Computed values

At the PBEsol level, the (001) face of VNbO$_4$ in P2/c, #13 (thickness t = 5.0 Å) shows a magnetic moment of 0.33 μ_B/atom.
At the HISS level, CrPtNi6 in Fmmm shows a magnetic moment of 1.05 μ_B/atom.
According to PBEsol, the (11-20) face of ZrCrAlC in P-6m2, #187 (thickness t = 7.7 Å) has a magnetic moment of 0.19 μ_B/atom.
According to PBEsol, the (100) face of Fe$_3$N$_2$ in Pnma, #62 (thickness t = 5.7 Å) (remark: doubtful) has a magnetic moment of 0.53 μ_B/atom.
At the r2SCAN level, the (110) face of FePt$_2$Zn in P4/mmm, #123 (thickness t = 7.8 Å) shows a magnetic moment of 0.92 μ_B/atom.
At the r2SCAN level, the (11-20) face of ilmenite-type NiTiO$_3$ (thickness t = 7.5 Å) (remark: not the ground state) shows a magnetic moment of 0.40 μ_B/atom.
At the PBEsol level, the (100) face of CoPd$_2$ in C2/m, #12 (thickness t = 9.7 Å) shows a magnetic moment of 0.88 μ_B/atom.
At the LAK level, MnIr$_4$ in I4/m, #87 (remark: not the ground state) shows a magnetic moment of 0.70 μ_B/atom.
At the r2SCAN level, the (100) face of KCeSe$_4$ in P4/nbm, #125 (thickness t = 12.5 Å) shows a magnetic moment of 0.17 μ_B/atom.
At the BEEF-vdW level, the (100) surface of FePtNi2 in I4/mmm (5.5 Å film) shows a magnetic moment of 1.21 μ_B/atom.
At the HSE06+D3(BJ) level, a 2D slab of VSn$_3$SSe$_7$ in Pm, #6 (layer number N = 1) shows a magnetic moment of 0.08 μ_B/atom.
According to WC, the (100) face of Pd$_2$NiF$_8$ in C2/m, #12 (thickness t = 8.9 Å) (remark: not the ground state; doubtful) has a magnetic moment of 0.16 μ_B/atom.
According to HSE06, the (100) face of Pt$_6$Ni$_5$Al in C2/m, #12 (thickness t = 12.9 Å) has a magnetic moment of 0.63 μ_B/atom.
According to HSE06, the (010) face of MnBiS$_2$Cl in Pnma, #62 (thickness t = 7.7 Å) (remark: not the ground state) has a magnetic moment of 1.00 μ_B/atom.
According to HSE06, a film with its surfaces parallel to the (001) planes of Ni$_3$GeSi$_2$ (~8 Å slab cut parallel to {101} of the tetragonal parent structure, with Co occupying the outermost Ni sites) has a magnetic moment of 0.29 μ_B/atom.
According to HSE06, a sheet of GeTiSe3 in R-3 (2 layers) has a magnetic moment of 0.00 μ_B/atom.
At the PBEsol+SOC level, Rh$_4$Ni in C2/m, #12 shows a magnetic moment of 0.12 μ_B/atom.
According to WC, the (110) face of half-Heusler DyPtSb (thickness t = 4.6 Å) (remark: doubtful: the cells may be in different spin or electronic states, so their differences needn't come from the stated change) has a magnetic moment of 1.68 μ_B/atom.
According to HSE06, a film with its surfaces parallel to the (100) planes of Pt$_4$Ni$_5$ (thickness ≈ 8 Å, indexed as {110} in the underlying cubic cell, Cu substituted for the outermost Ni) (remark: doubtful: the cells may be in different spin or electronic states, so their differences needn't come from the stated change) has a magnetic moment of 0.47 μ_B/atom.
According to BEEF-vdW, IrCoAl2 in P4/mmm has a magnetic moment of 0.06 μ_B/atom.
Experiment gives Mn3Ge (D0_22, I4/mmm) a saturation moment per atom of 0.23 μB (298 K, composition Mn3.4Ge). According to LDA, Mn$_3$Ge in R-3m, #166 has a magnetic moment of 1.51 μ_B/atom.
At the PBEsol level, the (100) face of GdPdSb$_2$ in P4/nmm, #129 (thickness t = 8.8 Å) shows a magnetic moment of 1.74 μ_B/atom.
According to r²SCAN+D3(BJ), a 2D slab of CuSO$_4$ in P2$_1$/m, #11 (thickness of 3 layers) (remark: not the ground state) has a magnetic moment of 0.17 μ_B/atom.
At the WC level, a film with its surfaces parallel to the (110) planes of TiRu (thickness ≈ 9 Å, Fe substituted for the outermost Ti) shows a magnetic moment of 0.88 μ_B/atom.